SrCaH4 in Pmn21, (100) surface, 5.6 Å film
functional: PBE0@PBE
calculated E_g: 4.89 eV

TaNbMo₂O₁₁ (tantalum niobium molybdenum oxide) in R3m, free-standing 2D crystal, thickness of 2 layers
functional: LDA
calculated E_g: 2.16 eV

Al₂Ga₂Lu₃O₁₂Sc in R3
functional: PBE
calculated E_g: 4.11 eV

Na₂Li₄InSb (sodium lithium indium antimonide) in R3̄m, (101̄0) face, slab thickness = 5.6 Å
functional: PBEsol
calculated E_g: 0.00 eV

β-TaNO in P21/c, (001) surface, 5.2 Å film
functional: PBE0@PBE
calculated E_g: 3.74 eV
experiment: bulk TaNO (P21/c): band gap 2.5 eV

monoclinic NaOH in P21/m, (010) surface, 5.1 Å film
functional: HSE06@PBE
calculated E_g: 4.09 eV

Al₂GaIn₃Se₄Te₂, free-standing 2D crystal
functional: HSE06@PBE
calculated E_g: 2.07 eV

RuCuAl4 in I422, (100) surface, 12.0 Å film
functional: PBE
calculated E_g: 0.00 eV